Compound; Space group; System; Theory; Remark; Result
amorphous SiO2 with a surface OH density of 4.1 nm⁻²; -; "C atom (in CH3Al; bonded to 3 H and Al) of the adsorbed product of the step O-H* + O-AlMe2* → (O)2AlMe* + CH4 (earlier: AlMe3 monomer binds at O-H and loses Me as CH4), adsorbed at an areal density of 0.69/nm²"; HSE06 ΔSCF on r2SCAN+rVV10 geometries; "not checked against measurements; one small patch, and a learned potential made the glass; the surface is metastable, as it has a lower form; the product may have lower forms"; C 1s BE shift from the vapor-phase AlMe3 value for C with bonds to 3 H and Al 0.72 eV
V_O–2F complex near the interface of a-Al2O3 on a-InGaZn4O7; -; at a depth of 1.9 Å in amorphous Al2O3 from interface 1; HISS; "one site in one model; a lower structure may be missing; not checked against measurements"; "total detachment energy of 2 F to free atoms at unchanged charge state +2 4.99 eV; −ΔE for the capture of 2 free F atoms, EF at the VBM of a-InGaZn4O7 4.99 eV; binding energy of 2 F relative to free atoms (positive = bound), with the Fermi level at midgap of amorphous InGaZn4O7 6.41 eV; total detachment energy of 2 F to free atoms, Fermi level at the conduction band edge of amorphous InGaZn4O7 9.80 eV"
rhombohedral AlLaO3; R-3c; As substitutional on Al (As_Al), using elemental reference phases for the atomic chemical potentials; HSE06; not checked against measurements; "defect formation enthalpy with the Fermi energy at midgap 5.91 eV; q minimizing the formation energy E_f(q) at EF = Eg/2 above the VBM 2 e; defect formation energy at the valence band maximum (q = +2) 0.49 eV; defect formation energy at the valence band maximum (q = 0) 8.07 eV"
gaseous BCl3(NHMe2)⁻; -; doublet, in loosely held pieces, anion of: trichloro(dimethylamine)boron; ωB97X-D3(BJ); the ion is at best metastable; "Hirshfeld charge of the boron atom -0.08 e; Hirshfeld atomic charge of each Cl -0.26 e; Hirshfeld spin on B 0.58; spin population (Hirshfeld) of each chlorine atom 0.11"
hexagonal La2O3; P-3m1; F on O's site, charge 0, spin 1/2, on the O site with 6 La at a mean 2.73 Å, about C3v symmetry, nucleus: La with 7 O at 2.31 to 2.76 Å, 3.97 Å from the atom with the most spin, mean of 3 alike; DD-PBE0 on HSE06 geometries; "this charge is never the stable one; the defect's images may have set the spin's place"; Voronoi atomic spin population ρ 0.005 electrons
wurtzite AlN; P63mc; Cd on Al's site, in its lowest form at each charge; r²SCAN; not checked against measurements; "defect relaxation volume in charge state +1 at EF = E_VBM 10.1 Å3; Ω_rel for q = +1 with EF at the conduction-band minimum 16.8 Å3; linear strain dependence of the formation energy under in-plane biaxial tension on (001), defect charge +1, Fermi level pinned at the valence band edge -125 meV/%; dE_f/dε for uniaxial stress ∥ [100] (ε > 0 in tension, q = +1, EF = E_VBM, min. over orientations) -83 meV/%; max. dE_f/dε over orientations (uniaxial stress ∥ [100], tensile ε > 0, q = +1, EF = E_VBM) -26 meV/%"
InGaZnO4 (amorphous, quench rate = 3 K/ps); -; "Zn atom (neighbours O at 1.94, 2.00, 2.01 and 2.16 Å; H at 1.69 Å; nearest metal Zn at 2.90 Å; 1.69 Å from the defect) at interstitial H (charge 0; as H on metal; nearest metals Zn at 1.7 Å, Ga at 2.1 Å, Zn at 2.8 Å, Ga at 3.2 Å and In at 3.4 Å)"; HSE06 on r2SCAN geometries; "a learned potential made the glass; this form is never the stable one in HSE06"; "s-projected atomic spin population (PAW sphere) 0.000 electrons; p-orbital spin population in the atom's PAW sphere 0.018 electrons; d contribution to the atomic spin moment inside the PAW sphere 0.071 electrons"
gas-phase reaction Rh(EtCp)(CO)2 → Rh(EtCp)(CO) + CO; -; -; a collision-limit estimate on ωB97M(2)//PBE0-D3(BJ) with Lindemann falloff; "not checked against measurements; a ground state's spin is unsure"; log10 of an upper bound on the rate constant in s⁻¹ at 300 °C, in 100 Pa of N2 -2.9
AlAu; P21/m; migration of a lattice Al atom into a neighboring V_Al site, atom moves 2.99 Å from the 2e aluminum site lying 2.61 Å from its nearest neighbor, gold, to a symmetry-related site, a shift of (0.16, -0.5, 0.36) in direct coordinates, unit cell with β = 92°; RPBE; not checked against measurements; migration barrier 0.58 eV
pseudomorphic V on fcc Co(111); -; -; PBEsol; "the same calculation in r2SCAN+rVV10 missed its lab check on wetting; the program warned about an electronic state"; mean adatom binding energy in the first ML, gas-phase atom reference (positive = bound) 5.61 eV
bimolecular gas-phase exchange AlCl3 + SiH(CH3)3 → AlHCl2 + SiCl(CH3)3; -; -; PW6B95-D3(BJ)//ωB97X-D3(BJ); not checked against measurements; ΔH_rxn at 298 K 31.0 kJ/mol
the gas-phase reaction P(NMe2)2 → P(NMe2) + NMe2; -; -; a collision-limit estimate on r2SCAN-D4//PBE0-D3(BJ); not checked against measurements; "log10 of the upper-bound first-order rate constant (s⁻¹) in the high-pressure limit at 200 °C -9.7; log10 of the upper-bound first-order rate constant (s⁻¹) in the high-pressure limit at 300 °C -4.8; log10 of the upper-bound first-order rate constant (s⁻¹) in the high-pressure limit at 400 °C -1.3"
clean TiN(100) surface; -; "reaction C5H13O2Si* → C3H7* + C2H6O2Si* at a full inhibitor layer of trimethoxy(propyl)silane (bound by Si(nPr)(OMe)3 → SiC5H13O2* + CH3O*; 1.7 per nm²), A = 1.78 nm² per cell"; transition-state theory on r2SCAN+rVV10; "this method missed its lab check on layers' densities and losses; an unconfirmed saddle; the products may lie far above their lowest places; the saddle may be that of another motion; with estimated vibrations"; lg(k_rev/s⁻¹), T = 250 °C 12.7
F-loss channel forming OsF5⁻ in DEA to gaseous OsF6; -; -; ωB97M-V//ωB97X-D3(BJ); not checked against measurements; thermodynamic threshold energy at 0 K -0.89 eV
previously adsorbate-free (110) face of rutile-structure TiO2 loaded with 2.6 HBr per square nanometer; -; reaction HBr(g) → HBr(surface, split or whole), surface area of 1.15 nm² per cell; r2SCAN+rVV10; "not checked against measurements; sensitive to the slab's thickness"; "mean ΔE_rxn from zero up to this coverage -1.44 eV; interval-averaged reaction energy (coverage from 1.7/nm² to the current coverage) -1.21 eV"
YF3(010); -; reaction Y* + 3 F* + 2 SiCl4(g) → Y vacancy + YFCl2(g) + 2 SiFCl3(g) at a top Y atom (originally bonded to 8 F), 1.66 nm² cell; HSE06-D3(BJ)//r2SCAN+rVV10; r2SCAN+rVV10 missed its lab check on which materials etch; net reaction energy per atom removed 5.03 eV
amorphous In-Ga-Zn oxide (In:Ga:Zn = 4:1:1); -; "Ga atom (bonded to 5 O; 3.94 Å from the defect) at an O vacancy holding two H (charge +2; as one H on metal and a hydroxyl; the missing O was bonded to 2 In, 1 Ga and 1 Zn; nearest metals In at 1.6 Å, Ga at 2.4 Å, In at 2.5 Å, Zn at 2.8 Å and In at 3.7 Å)"; HSE06 on r2SCAN geometries; "such values missed their lab check; a learned potential made the glass"; ⁷¹Ga quadrupole coupling constant (C_Q) 12.7 MHz
rearranged form of bare β-Ga2O3(010), after replacing 0.7 O per nm² by 2 Br each; -; reaction O(surface) + Br2(g) → 2 Br(surface) + 1/2 O2(g), 1.37 nm² cell; rev-vdW-DF2//r2SCAN+rVV10; "not checked against measurements; a rebuilt layer, which a real surface needn't reach"; mean ΔE_rxn from zero up to this coverage -1.40 eV
H diffusion along the Σ9 (114)[1-10] symmetric tilt grain boundary in bcc Mo; -; -; PBEsol; the same calculation in r2SCAN missed its lab check; "energy of substitutional H above the most favourable H configuration there 1.53 eV; energy of interstitial H above the most favourable H configuration there 0.00 eV"
aqueous [SnF(H2O)5]³⁺; -; octahedral, singlet; ωB97M-V/SMD//B3LYP-D4 with no outer waters; -; "IAO partial charge of Sn 2.18 e; fluorine ligand partial charge from intrinsic atomic orbital analysis -0.60 e; average IAO charge per water ligand 0.28 e; q_IAO(most positive H) 0.477 e"
F-loss channel forming SiHFBr⁻ in DEA to gaseous SiHF2Br; -; -; B2GP-PLYP-D3(BJ)//ωB97X-D3(BJ); not checked against measurements; thermodynamic threshold energy at 0 K 4.59 eV
gas-phase dissociative ionization e⁻ + Mo(tBu)Cl5 → MoCl5 + tBu⁺ + 2 e⁻; -; -; B2GP-PLYP-D3(BJ)//ωB97X-D3(BJ); "not checked against measurements; the neutral has a lower form"; thermodynamic threshold energy at 0 K 7.21 eV
Ag; Fm-3m; Mo_Ag at the (111) CTB; r²SCAN; -; "Bader charge on Mo at the site closest to the fault plane 0.64 e; nearest-neighbor distance of Mo on the site nearest the fault plane 2.91 Å; Q_Bader(Mo), far from the fault 0.64 e; shortest bond length of Mo in the bulk-like region away from the fault 2.909 Å; ΔV_rel at a site remote from the fault plane 1.6 Å3"
CN* dissociation to C* and N* on the Si/Ti termination of Ti5Si3(0001); -; -; rev-vdW-DF2; "not checked against measurements; the program warned about an electronic state"; reaction energy relative to isolated adsorbed species, without coadsorbate interactions -1.33 eV